First-principles data

Compound	Case	Theory	Remark	Standard Gibbs energy change at 25 °C [kJ/mol]
the aqueous conversion of [Zr(NH3)(OH)2(H2O)5]²⁺ (dodecahedral, singlet) to [Zr(NH3)(OH)2(H2O)3]²⁺ (octahedral, singlet)	balanced by liquid water	LC-ωPBE-D3(BJ)/SMD//B3LYP-D4 with no outer waters	not checked against measurements	-28.4